DFT results

HfO2 (hafnium oxide) (space group Pca21), F_O–F_O complex, charge -1, spin 1/2, on the O site with 3 Hf at a mean 2.10 Å and the O site with 4 Hf at a mean 2.18 Å, about C1 symmetry, nucleus: Hf with 6 O at 2.13 to 2.23 Å and 1 F at 2.30 Å, 3.31 Å from the atom with the most spin / HSE (remark: hardly checked against measurements for such a metal; this charge is never the stable one; the electron may be partly the host's own; the orbital term is left out, and may be large; the isotropic part lacks core polarization) / isotropic component of the ¹⁷⁷Hf hyperfine tensor -29.1 MHz / axial part (A∥ − A_iso)/2 of the ¹⁷⁷Hf hyperfine tensor 2.34 MHz
HfZrO4 (space group Pc), Y on Hf's site next to Y on Zr's site, polar orthorhombic phase, Hf and Zr in alternate (001) planes, charge -1, spin 1/2, about C1 symmetry, nucleus: Hf with 7 O at 2.06 to 2.22 Å, 2.12 Å from the atom with the most spin / HSE (remark: this charge is never the stable one; the isotropic part lacks core polarization) / isotropic component of the ¹⁷⁷Hf hyperfine tensor -18.6 MHz / axial part (A∥ − A_iso)/2 of the ¹⁷⁷Hf hyperfine tensor -0.64 MHz
beta-silicon nitride, Al_Si–Hf_Si complex, charge 0, spin 1/2, about Cs symmetry, nucleus: Hf with 5 N at 1.97 to 2.78 Å, part of the defect, 2.02 Å from the atom with the most spin / DD-PBE0 on HSE06 geometries (remark: the isotropic part lacks core polarization) / isotropic component of the ¹⁷⁷Hf hyperfine tensor -26.6 MHz / axial part (A∥ − A_iso)/2 of the ¹⁷⁷Hf hyperfine tensor 5.37 MHz
α-Al2O3 (space group R-3c), Hf on Al's site next to Y on Al's site, charge 0, spin 1/2, about C3 symmetry, nucleus: Hf with 6 O at 2.04 to 2.14 Å, part of the defect and with the most spin / r2SCAN on HSE06 geometries (remark: hardly checked against measurements for such a metal; the orbital term is left out, and may be large; the isotropic part lacks core polarization) / isotropic component of the ¹⁷⁷Hf hyperfine tensor 51.2 MHz / axial part (A∥ − A_iso)/2 of the ¹⁷⁷Hf hyperfine tensor 5.62 MHz
C-type yttrium oxide, Hf_Y–V_Y complex, charge -1, spin 1/2, on the Y site with 6 O at a mean 2.28 Å and the Y site with 6 O at a mean 2.28 Å, about C1 symmetry, nucleus: Hf with 6 O at 1.98 to 2.27 Å, part of the defect, 5.67 Å from the atom with the most spin / PBEsol on HSE06 geometries (remark: this charge is never the stable one; the isotropic part lacks core polarization) / isotropic component of the ¹⁷⁷Hf hyperfine tensor -0.09 MHz / axial part (A∥ − A_iso)/2 of the ¹⁷⁷Hf hyperfine tensor 0.04 MHz
zircon-type hafnium silicate, P_Si–Ti_Hf complex, charge -2, spin 1/2, about C1 symmetry, nucleus: Hf with 8 O at 2.10 to 2.30 Å, 3.65 Å from the atom with the most spin / DD-PBE0 on HSE06 geometries (remark: hardly checked against measurements for such a metal; the isotropic part lacks core polarization) / isotropic component of the ¹⁷⁷Hf hyperfine tensor 5.17 MHz / axial part (A∥ − A_iso)/2 of the ¹⁷⁷Hf hyperfine tensor 0.37 MHz